Simulation summary

LAK on r2SCAN geometries gives an O atom (bonded to 1 In and 2 Ga; 3.49 Å from the defect) at an O vacancy holding one H (charge -1; as H on metal; the missing O was bonded to 2 Ga and 1 Zn; nearest metals Ga at 1.9 Å, Zn at 2.5 Å, Ga at 2.9 Å, Ga at 3.1 Å and In at 3.6 Å) in glassy InGaZnO$_4$ (remark: such values missed their lab check; a learned potential made the glass; metals trap two of the electrons, and in HSE06 such forms are almost never as stable as charge +1; includes a lasting rearrangement of the glass) a quadrupole coupling C_Q of ¹⁷O of 4.72 MHz.